Computed values

With r2SCAN+rVV10, we obtain for the reaction LaCp3 → C15H14La* + H* (by C-H scission; LaCp3 = tris(cyclopentadienyl)lanthanum) at a full inhibitor layer of (dimethylamino)trimethylsilane (bound by SiMe3(NMe2) → SiC5H14N* + ½ H2; 2.0 per nm²), less one molecule per cell, on clean (110) facet of W (slab cell with a surface area of 1.48 nm²) (remark: not checked against measurements; a higher saddle may lie on the way; an unconfirmed saddle) a transition-state energy (relative to the separated reactants) of -2.14 eV, an activation barrier (from the adsorbed state) of 0.43 eV and a shift of the transition-state energy by the inhibitor (inhibited less uninhibited surface, each at its best site) of 1.35 eV.
With optB88-vdW//r2SCAN+rVV10, we obtain for the reaction [C4H9S]* + Ru(tmm)(CO)3 → [C4H9S]Ru(tmm)(CO)2* + CO (Ru(tmm)(CO)3 = tricarbonyl(trimethylenemethane)ruthenium) at a full inhibitor layer of butanethiol (bound by BuSH → C4H9S* + ½ H2; 5.9 per nm²) on clean (100) facet of Cu (slab cell with a surface area of 1.01 nm²) (remark: not checked against measurements; from a constrained structure, not a true saddle) a transition-state energy (relative to the separated reactants) of 5.92 eV and an activation barrier (from the adsorbed state) of 6.40 eV.
With r2SCAN+rVV10, we obtain for the reaction O-H* + SiMe2(nOct)(NMe2) → O-SiMe2(nOct)* + HNMe2 (SiMe2(nOct)(NMe2) = (dimethylamino)dimethyl(octyl)silane) on amorphous HfO₂ surface with an OH density of 6.7 nm⁻² (slab cell with a surface area of 2.39 nm²) (remark: this method missed its lab check on barriers; a lower path may exist; one patch of a glass that a learned potential made) a transition-state energy (relative to the separated reactants) of -0.33 eV.